{"compound": "alpha-quartz SiO2", "system": "C_{O}–Mg_{Si} complex, charge 0, spin 1, about C1 symmetry, nucleus: Mg with 4 O at 1.84 to 2.21 Å, part of the defect, 2.84 Å from the atom with the most spin", "method": "r2SCAN on HSE06 geometries", "remark": "the ground state is unsure; the isotropic part lacks core polarization", "A_iso(²⁵Mg) [MHz]": -1.48, "magnesium-25 anisotropic HFCC b defined by A∥ = a_iso + 2b [MHz]": -0.22}
{"compound": "rock-salt MgO", "system": "N_{O}–V_{Mg} complex, charge -2, spin 1/2, about C4v symmetry, nucleus: Mg with 5 O at 2.07 to 2.11 Å and 1 N at 2.10 Å, 2.1 Å from the atom with the most spin", "method": "DD-PBE0 on HSE06 geometries", "remark": "the isotropic part lacks core polarization", "A_iso(²⁵Mg) [MHz]": -17.9, "magnesium-25 anisotropic HFCC b defined by A∥ = a_iso + 2b [MHz]": -2.84}
{"compound": "B4 ZnO", "system": "Mg_{Zn}–V_{Zn} complex, charge -1, spin 1/2, about Cs symmetry, nucleus: Mg with 4 O at 1.88 to 1.98 Å, part of the defect, 3.36 Å from the atom with the most spin", "method": "PBEsol on HSE06 geometries", "remark": "the isotropic part lacks core polarization", "A_iso(²⁵Mg) [MHz]": 0.19, "magnesium-25 anisotropic HFCC b defined by A∥ = a_iso + 2b [MHz]": -0.03}
{"compound": "bixbyite In2O3", "space_group": "Ia-3", "system": "Mg_{In}–V_{In} complex, charge -1, spin 1/2, on the In site with 6 O at a mean 2.18 Å and the In site with 6 O at a mean 2.19 Å, about C1 symmetry, nucleus: Mg with 5 O at 2.05 to 2.15 Å, part of the defect, 2.52 Å from the atom with the most spin", "method": "r2SCAN on HSE06 geometries", "remark": "the isotropic part lacks core polarization", "A_iso(²⁵Mg) [MHz]": 0.46, "magnesium-25 anisotropic HFCC b defined by A∥ = a_iso + 2b [MHz]": -0.19}
{"compound": "rutile TiO2", "space_group": "P42/mnm", "system": "Mg on Ti's site, charge -1, spin 1/2, about Cs symmetry, nucleus: Mg with 6 O at 2.03 to 2.08 Å, part of the defect, 2.08 Å from the atom with the most spin", "method": "PBEsol on HSE06 geometries", "remark": "this charge is never the stable one; the isotropic part lacks core polarization", "A_iso(²⁵Mg) [MHz]": 1.80, "magnesium-25 anisotropic HFCC b defined by A∥ = a_iso + 2b [MHz]": -0.19}
{"compound": "wurtzite GaN", "space_group": "P63mc", "system": "Mg_{Ga}–V_{Ga} complex, charge -1, spin 3/2, about C1 symmetry, nucleus: Mg with 4 N at 2.01 to 2.06 Å, part of the defect, 2.01 Å from the atom with the most spin", "method": "r2SCAN on HSE06 geometries", "remark": "the isotropic part lacks core polarization", "A_iso(²⁵Mg) [MHz]": 1.26, "magnesium-25 anisotropic HFCC b defined by A∥ = a_iso + 2b [MHz]": -0.13}
{"compound": "4H-SiC", "space_group": "P63mc", "system": "point defect Mg_{Si}, 4H polytype, charge 0, spin 1, on the quasi-cubic site of Si, about Cs symmetry, nucleus: Mg with 4 C at 2.06 to 2.15 Å, part of the defect, 2.15 Å from the atom with the most spin", "method": "DD-PBE0 on HSE06 geometries", "remark": "the isotropic part lacks core polarization", "A_iso(²⁵Mg) [MHz]": 7.34, "magnesium-25 anisotropic HFCC b defined by A∥ = a_iso + 2b [MHz]": 1.63}
{"compound": "wurtzite AlN", "space_group": "P63mc", "system": "point defect Mg_{Al}, charge 0, spin 1/2, about C3v symmetry, nucleus: Mg with 4 N at 1.99 to 2.25 Å, part of the defect, 2.25 Å from the atom with the most spin", "method": "PBEsol on HSE06 geometries", "remark": "the isotropic part lacks core polarization", "A_iso(²⁵Mg) [MHz]": 3.51, "magnesium-25 anisotropic HFCC b defined by A∥ = a_iso + 2b [MHz]": -1.07}
{"compound": "tetragonal SrTiO3", "space_group": "I4/mcm", "system": "point defect Mg_{Ti}, charge -1, spin 1/2, about C1 symmetry, nucleus: Mg with 6 O at 2.02 to 2.10 Å, part of the defect, 2.1 Å from the atom with the most spin", "method": "PBEsol on HSE06 geometries", "remark": "this charge is never the stable one; some of the distortion may be the host's own; the isotropic part lacks core polarization", "A_iso(²⁵Mg) [MHz]": 0.36, "magnesium-25 anisotropic HFCC b defined by A∥ = a_iso + 2b [MHz]": -0.31}
{"compound": "tetragonal rutile SnO2", "system": "point defect Mg_{Sn}, charge +1, spin 3/2, about Cs symmetry, nucleus: Mg with 6 O at 1.96 to 2.22 Å, part of the defect, 2.18 Å from the atom with the most spin", "method": "HSE06", "remark": "a lower, rearranged state exists; the ground state is unsure; the isotropic part lacks core polarization", "A_iso(²⁵Mg) [MHz]": 1.62, "magnesium-25 anisotropic HFCC b defined by A∥ = a_iso + 2b [MHz]": 0.04}
{"compound": "alpha-Al2O3", "system": "Mg_{Al}–H_{i} complex, charge +1, spin 1/2, about C1 symmetry, nucleus: Mg with 6 O at 1.89 to 2.22 Å, part of the defect, 3.34 Å from the atom with the most spin", "method": "HSE06", "remark": "this charge is never the stable one; the isotropic part lacks core polarization", "A_iso(²⁵Mg) [MHz]": 0.05, "magnesium-25 anisotropic HFCC b defined by A∥ = a_iso + 2b [MHz]": -0.11}
{"compound": "monoclinic HfO2", "space_group": "P21/c", "system": "Mg on Hf's site next to a vacancy of O, charge +1, spin 1/2, on the O site with 3 Hf at a mean 2.08 Å, about C1 symmetry, nucleus: Mg with 6 O at 2.07 to 2.18 Å, part of the defect, 2.18 Å from the atom with the most spin", "method": "r2SCAN on HSE06 geometries", "remark": "this charge is never the stable one; the isotropic part lacks core polarization", "A_iso(²⁵Mg) [MHz]": 2.40, "magnesium-25 anisotropic HFCC b defined by A∥ = a_iso + 2b [MHz]": -0.27}
{"compound": "β-Si3N4", "space_group": "P63/m", "system": "point defect Mg_{Si}, charge -1, spin 1/2, about Cs symmetry, nucleus: Mg with 4 N at 1.93 to 2.01 Å, part of the defect, 2.01 Å from the atom with the most spin", "method": "PBEsol on HSE06 geometries", "remark": "the isotropic part lacks core polarization", "A_iso(²⁵Mg) [MHz]": 2.15, "magnesium-25 anisotropic HFCC b defined by A∥ = a_iso + 2b [MHz]": -0.14}
{"compound": "β-Ga2O3", "space_group": "C2/m", "system": "Mg_{Ga}–V_{O} complex, charge 0, spin 1/2, on the O site with 3 Ga at a mean 1.91 Å and the Ga site with 6 O at a mean 2.00 Å, about C1 symmetry, nucleus: Mg with 5 O at 1.96 to 2.11 Å, part of the defect, 3.45 Å from the atom with the most spin", "method": "HSE06", "remark": "this charge is never the stable one; the isotropic part lacks core polarization", "A_iso(²⁵Mg) [MHz]": -2.93, "magnesium-25 anisotropic HFCC b defined by A∥ = a_iso + 2b [MHz]": -0.51}